trigonal CaInVF₆ (P312) | r2SCAN+U | 300 K effective density of valence-band states N_V: 1.1e+20 cm⁻³ | energy separation to the next valence band of the same spin: 0.18 eV | separation of the valence-band edges of the two spin channels: 0.81 eV
tetragonal BaLa₄In₅ (P4/mmm) | DFT-r2SCAN | number of electrons in occupied 5s states per In atom: 1.3 | normalized first moment of the occupied In 5s projected density of states about E_F: -5.30 eV | number of electrons in occupied 5p states per In atom: 2.1 | normalized first moment of the occupied In 5p projected density of states about E_F: -1.40 eV
monoclinic C₅H₁₂F₅N₂P (Cc) | r2SCAN+rVV10 shifted to the HSE06 gap | direct optical absorption onset E_onset at 1 μm⁻¹: 5.02 eV | computed energy difference ΔE (absorption onset minus band gap): 0.08 eV | direct optical absorption onset E_onset at 10 μm⁻¹: 5.04 eV | direct-transition absorption coefficient α(589 nm): 0.00 per μm | ideal solar cell efficiency for a 0.5 μm thick absorber with direct absorption only: 0.0 %
VMoB2 (Pmc21) | DFT-r2SCAN | lightness in the CIE L*a*b* color space: 77 | CIELAB a* (+ red, − green): 1 | b* coordinate in CIELAB colour space: 4 | C*: 5
rhombohedral KNaCd₂Br₆ (R3) | DFT-HSE06 | computed energy gap: 3.04 eV
hexagonal WTe₂ (P6̄m2) | r2SCAN+rVV10 (remark: elastically unstable) | calculated density: 8.59 g cm⁻³ [lab value: WTe2 (Pmn21): density 9.4 g/cm³]
hexagonal Te₂Se (P6₃/mmc) | r2SCAN+rVV10 (remark: metallic, and in good metals electrons carry most of the heat) | Pugh ratio (K/G): 2.24 | longitudinal sound velocity: 3.80 km/s | transverse speed of sound: 2.01 km/s | v_m: 2.25 km/s | T_D: 219 K | κ_ph,min: 0.47 W m-1 K-1
orthorhombic Mg₂Cu₂Ga (Immm) | DFT-r2SCAN | number of electrons in occupied 3d states per Cu atom: 9.8 | normalized first moment of the occupied Cu 3d projected density of states about E_F: -3.47 eV | number of electrons in occupied 4s states per Ga atom: 1.5 | normalized first moment of the occupied Ga 4s projected density of states about E_F: -6.69 eV | number of electrons in occupied 4p states per Ga atom: 3.4 | normalized first moment of the occupied Ga 4p projected density of states about E_F: -3.12 eV
trigonal Hf₈C₃N₃S₂ (P3̄m1) | DFT-r2SCAN | resistivity × MFP, worst axis: 38.9 ×10⁻¹⁶ Ω m²
monoclinic InTiSnCl₆ (C2) | DFT-HSE06 | computed smallest valence-to-conduction band separation at the same k-point: 2.61 eV | computed E_g (with SOC): 2.44 eV
tetragonal KTeOF₃ (P4₂/n) | DFT-r2SCAN | formation enthalpy: -2.30 eV/atom
monoclinic ScNpCl₆ (C2/m) | DFT-HSE06 | computed smallest valence-to-conduction band separation at the same k-point: 3.00 eV
hexagonal Zr₃Pd₂CuAl₃ (P6̄2m) | DFT-r2SCAN (remark: metallic, and in good metals electrons carry most of the heat) | Pugh ratio (K/G): 2.94 | longitudinal sound velocity: 5.52 km/s | transverse speed of sound: 2.67 km/s | v_m: 3.00 km/s | T_D: 345 K | κ_ph,min: 0.90 W m-1 K-1
tetragonal Y₃AuZn₂ (P4/mmm) | DFT-r2SCAN | unscreened Drude plasma energy: 3.84 eV | smallest principal value of unscreened ħω_p: 3.34 eV | lowest-energy plasmon: 12.43 eV | solar-weighted absorptance of an optically thick sample: 45 % | visible light transmission (VLT) through a 10 nm film: 31 % | hyperbolic spectral bandwidth Δ(ħω): 0.00 eV
InRhTeO6 (P-31c) | DFT-r2SCAN | average volume per atom: 11.7 Å³ per atom
monoclinic Rb₃K₂BaBr₆ (C2/m) | r2SCAN+rVV10 | average volume per atom: 38.4 Å³ per atom